Computed values

| compound | space group | method | net magnetic moment μ [μB/atom] |
|---|---|---|---|
| AuSnP | Cc | r2SCAN | 0.00 |
| Ge2As2Se5 | P-3m1 | optB86b-vdW | 0.00 |
| LiCa4Al3N6 | C2 | r2SCAN | 0.00 |
| CsPdBr3 | Fmmm | r2SCAN+rVV10 | 0.00 |
| Sr3ZnN | Pm-3m | r2SCAN | 0.04 |
| Li2In5 | P4/mmm | r2SCAN | 0.00 |
| LaTh | P4/mmm | r2SCAN | 0.00 |
| CoSn-type NiIn | - | r2SCAN | 0.00 |
| CsPb2Nb3O10 | Pmc21, no. 26 | r2SCAN | 0.00 |
| Nb2O2Br3Cl | P1, no. 1 | r2SCAN+D4 | 0.00 |
| BiHgF3 | R3m, no. 160 | optB86b-vdW | 0.00 |
| BiCl3 | Pnma, no. 62 | r2SCAN | 0.00 |
| Sr4Pb4TeBr14 | Imm2, no. 44 | HSE06+D3 | 0.00 |
| Hf2CSb2 | P-3m1, no. 164 | r2SCAN+rVV10 | 0.00 |
| HgScCl4 | P-1, no. 2 | r2SCAN+rVV10 | 0.00 |
| NbNi6Sb | P-6m2, no. 187 | r2SCAN | 0.00 |
| YScS2 | P-6m2, no. 187 | r2SCAN | 0.00 |
| Cd2SbP2I | C2/c, no. 15 | r2SCAN+rVV10 | 0.00 |
| KSr3BiO6 | R-3c, no. 167 | r2SCAN | 0.00 |
| Ag4CoSc3O8 | R-3m | r2SCAN+rVV10 | 0.00 |
| Pd7Ag4Ge6 | Im-3m, no. 229 | r2SCAN | 0.00 |
| delta-Cd(IO3)2 | - | r2SCAN+D4 | 0.00 |
| MoMnRh2 | Pmma | r2SCAN | 0.00 |
| CdMo6Se8 | R-3 | r2SCAN | 0.00 |